When interstitial As in PbZrO3 [Pbam] is calculated with DD-RSH-CAM (remark: this charge state isn't settled), the distance from the As atom to its nearest neighbour, O (charge +5) is 1.76 Å, the distance from the As atom to its nearest neighbour, O (charge +3) is 1.74 Å, the distance from the As atom to its nearest neighbour, O (charge +2) is 1.78 Å, the distance from the As atom to its nearest neighbour, O (charge +1) is 1.83 Å, the distance from the As atom to its nearest neighbour, O (charge -1) is 2.10 Å and the distance from the As atom to its nearest neighbour, Pb (charge -3) is 2.71 Å.